Q: What does ωB97X-D3(BJ) give for gaseous Sc(SH)2⁺ (singlet, cation of: bis(sulfanyl)scandium)?
A: The Sc Hirshfeld charge is 1.02 e and the charge per SH group (Hirshfeld) is -0.02 e.

Task: estimate the ωB97X-D3(BJ) result for gaseous ScHEt2 (name: diethylhydridoscandium).
Answer: Sc Hirshfeld charge 0.55 e, charge from Hirshfeld population analysis on the lone H bound to the central Sc -0.26 e and net Hirshfeld charge on each C2H5 ligand -0.14 e

Task: estimate the ωB97X-D3(BJ) result for gaseous Sc(MeCp)3 (name: tris(methylcyclopentadienyl)scandium).
Answer: Sc Hirshfeld charge 0.42 e and Hirshfeld charge on each methylcyclopentadienyl ligand -0.14 e

Task: estimate the ωB97X-D3(BJ) result for gaseous ScOF⁻ (doublet, anion of: fluorooxoscandium).
Answer: Sc Hirshfeld charge 0.09 e, O Hirshfeld charge -0.66 e, F Hirshfeld charge -0.42 e, Hirshfeld atomic spin population of scandium 0.99, Hirshfeld atomic spin population of oxygen 0.00 and Hirshfeld atomic spin population of fluorine 0.01

Q: What does ωB97X-D3(BJ) give for gaseous Sc(OMe)⁻ (doublet, anion of: methoxoscandium)?
A: The Sc Hirshfeld charge is -0.57 e, the Hirshfeld charge of the OMe group is -0.43 e, the Hirshfeld atomic spin population of scandium is 0.99 and the Hirshfeld spin population on the methoxy ligand is 0.01.

Q: What does ωB97X-D3(BJ) give for gaseous ScBr (name: scandium monobromide) (remark: a ground state's spin is unsure)?
A: The Sc Hirshfeld charge is 0.30 e, the Br Hirshfeld charge is -0.30 e, the Hirshfeld atomic spin population of scandium is 1.97 and the Hirshfeld atomic spin population of bromine is 0.03.

Q: What does ωB97X-D3(BJ) give for gaseous ScBr2(NH2)⁻ (doublet, anion of: amidodibromoscandium)?
A: The Sc Hirshfeld charge is 0.16 e, the Hirshfeld net atomic charge on each bromine is -0.41 e, the sum of Hirshfeld atomic charges in the amido ligand is -0.34 e, the Hirshfeld atomic spin population of scandium is 0.94, the Hirshfeld spin population on each Br atom is 0.02 and the Hirshfeld spin population on the NH2 ligand is 0.02.

Task: estimate the ωB97X-D3(BJ) result for gaseous Sc(OH) (name: hydroxoscandium).
Answer: Sc Hirshfeld charge 0.24 e and Hirshfeld charge on the hydroxyl group -0.24 e